DFT results

crystal & symmetry & theory & remark & result \\
\hline
KRb3SeS4 & R3m & MACE-MPA-0 (machine-learned potential) & - & elastic Debye temperature 152.5 K \\
Mg2SiGeO6 & Cm & PBE+D3 & doubtful: it includes the strain energy of another functional's geometry & energy of mixing from MgGeO3 and MgSiO3 in the C2/m structure 8.391 meV/atom \\
trigonal W$_2$Mo$_2$S$_3$Se$_5$ & P3m1, trigonal & PBE+D3(BJ) & - & lattice constant a 3.229 Å; lattice constant c 24.98 Å \\
orthorhombic Ba$_2$Sr$_2$BiSb & Imm2, orthorhombic & hybrid DFT (HSE06) & - & calculated band gap 0.0 eV \\